Computed values

zinc-blende ZnS (F-43m), S on Zn's site by DD-RSH-CAM -> (1−/2−) double acceptor level above the valence band 2.86 eV, (1−/2−) double acceptor level below the conduction band 1.23 eV